First-principles data

We ran r²SCAN on MgAg7Al4 [P-3m1, No. 164] and found that its interband ε2 (0.5 eV) is 19, its interband ε2 (0.75 eV) is 8.5, its interband ε2 (1 eV) is 8.2, its interband ε2 (1.25 eV) is 10, its interband ε2 (1.5 eV) is 17 and its interband ε2 (2 eV) is 24.

We ran r²SCAN on Ta3IrN [Cmcm] and found that its interband ε2 (3 eV) is 19 and its interband ε2 (5 eV) is 12.

We ran r²SCAN on TiPd6Te [P4/mmm, No. 123] and found that its interband ε2 (3 eV) is 19 and its interband ε2 (5 eV) is 6.9.

We ran r²SCAN on ZrV2B4 [Immm, No. 71] and found that its interband ε2 (3 eV) is 15 and its interband ε2 (5 eV) is 11.